Calculated properties

SrCaBr2 in R-3m, +1.5% uniaxial strain along [1-100] | DFT (PBEsol) | lowest optical phonon at the zone centre (negative if imaginary) 32.79 cm⁻¹
MgPd3Pt2 in P-3m1 | rSCAN (remark: doubtful: it includes the strain energy of another functional's geometry) | energy of formation -0.30 eV/atom
Mo3S4Se2 in P3m1, no. 156 | r²SCAN+rVV10 | density 5.636 g/cm³ | mean distance to the nearest neighbour 2.445 Å | lattice constant a 3.236 Å | lattice constant c 18.65 Å | mean distance from the Mo site to its 6 nearest neighbours 2.462 Å
Zr2SiN in R-3m | r2SCAN meta-GGA | energy of formation -1.17 eV/atom